Simulation summary

r²SCAN gives sulfur-site bromine (Br_S) (next to 3 Pt) in Sn2Pt3S2Se8 in P3m1 (1 out of 6) a mean density of states in a window of roughly ±0.4 eV centred on EF of 0.200 states/eV per atom.
MACE-MPA-0 (machine-learned potential) predicts that Mg3In2Ga3 in C2/m has a mean atomic volume of 21.4 Å³/atom.
r²SCAN predicts that Mg2PbMnO6 in R3 has a net spin moment of 0.30 Bohr magnetons per atom.
EAM (force field) gives Ti3Ni2AgAl15 in Cm (remark: doubtful: it relaxed to a cell whose proportions differ from the given one's by over 8%) a B0 of 76 GPa.
PET-OMat-S (machine-learned potential) gives a (11-20)-oriented surface of TlNiGaF6 in P312 (7.8 Å thick layer) a surface formation energy of 0.46 J m⁻².
HSE predicts that ruthenium-site cobalt (Co_Ru) in MgRuFeP2 in I-4m2 (1 out of 5) has a mean density of states in a window of roughly ±0.4 eV centred on EF of 0.325 states/eV per atom.
HSE gives a (11-20)-oriented surface of MgZn3S3Se in P3m1 (3.9 Å thick layer) an electron affinity χ of 2.83 eV.
r2SCAN+D3(BJ)-ATM gives a neutral O interstitial in Ba4Cu3O6Se in Im-3m (28-atom cell) a mean density of states in a window of roughly ±0.4 eV centred on EF of 0.149 states/eV per atom.